r2SCAN+D3(BJ) predicts that BrC2NO (P-1) has an energy of formation of -0.03 eV per atom. PET-OMAD-S (machine-learned potential) predicts that As4BGaIn2 (P3m1) has an energy of formation of 0.06 eV per atom.